At the r2SCAN+D3(BJ)-ATM level, LuNaSSe [#109] shows a hole mass (harmonic mean over directions) of 0.526 m_e.
According to PBE, Al₃BP₄ [#215] has a volume of 18 Å³/atom.
At the SevenNet-l3i5 (machine-learned potential) level, barium tellurite [#11] shows a formation energy of -2.0 eV/atom.
At the PBE level, ScYGaN₃ [#15] shows a mean distance from the Y site to its 6 nearest neighbours of 2.359 Å.
At the vdW-DF-C09 level, L10 PtPd (-0.5% biaxial strain in the (001) plane) shows a density of states within about 0.2 eV of the Fermi level of 1.803 states/eV per atom, an energy relative to the unstrained cell of 0.669 meV/atom and a mean in-plane stress, positive in tension of -1.288 GPa.
According to PBE+D3(BJ), SnZnO2 [P21/m] has a volume of 15 Å³/atom.
At the PET-OMat-S (machine-learned potential) level, MgRhAs₂ [#160] (remark: without LO-TO splitting) shows a highest zone-center phonon of 250 cm-1.
At the HSE06@PBE level, Cs₄HgCdTe₂ [#166] (+2% biaxial strain in the (0001) plane) (remark: doubtful: the k-points may have missed a band edge, or a crossing of bands) shows a computed band gap of 2.3 eV.
At the r2SCAN level, Sr₃ScCrO₆ [#167] shows a magnetic moment of 0.0 μB/atom.
According to vdW-DF-cx, Sn₃CGe₂ [#119] has a formation energy of 0.5 eV/atom.
At the PET-OMat-S (machine-learned potential) level, GdPt₂AgZn₂ [#44] (+1.2% biaxial strain in the (001) plane) shows an energy relative to the unstrained cell of 2.722 meV/atom and a mean in-plane stress, positive in tension of 1.893 GPa.
At the PBEsol level, PtTi2 [Immm] shows a density of states within about 0.4 eV of the Fermi level of 1.494 states/eV per atom and a highest zone-centre vibration of the computed cell of 255.6 cm⁻¹.
According to GFN1-xTB (tight binding), WMo₃S₈ [#44] (+2% biaxial strain in the (010) plane, other dimensions held) has an electron effective mass of 0.75 m_e.
According to PBEsol, cadmium sulfide [#194] (+1% uniaxial strain along [11-20]) (remark: doubtful) has a static dielectric constant of 30. In the lab, unstrained CdS (P63mc) shows a static permittivity of 9.5 (298 K).
At the PBEsol level, a two-dimensional (2D) nanosheet of tantalum diselenide (-1% biaxial strain in its plane) shows a density of states within about 0.2 eV of the Fermi level of 0.803 states/eV per atom, an energy relative to the unstrained cell of 3.390 meV/atom and a mean in-plane stress, positive in tension of -1.449 N/m.
At the LDA level, WCrS4 [P-6m2] shows a computed smallest direct gap of 0.518 eV.